r²SCAN run on ZnBeS2 (I-42d) finished: electronic permittivity = 5.23, ionic permittivity = 2.79, refractive index = 2.29, birefringence = 0.029, reflectance below the gap = 0.153, electronic polarisability = 9.39 Å³ per formula unit
HSE run on Ba4ZrN4 (P-1) finished: electronic permittivity = 6.10, refractive index = 2.47, birefringence = 0.129, reflectance below the gap = 0.179, electronic polarisability = 30.5 Å³ per formula unit
HSE run on CaCr2F10 (C2) finished: electronic permittivity = 2.23, refractive index = 1.49, birefringence = 0.039, reflectance below the gap = 0.039, electronic polarisability = 13.3 Å³ per formula unit
PBEsol+U run on Sr4IrO6 (R-3c) finished: electronic permittivity = 6.32, ionic permittivity = 10.6, refractive index = 2.51, birefringence = 0.171, reflectance below the gap = 0.186, electronic polarisability = 24.3 Å³ per formula unit